Task: estimate the r²SCAN+U result for trigonal MgCoF6 (P-31c, no. 163).
Answer: average electron effective mass 37.00 m_e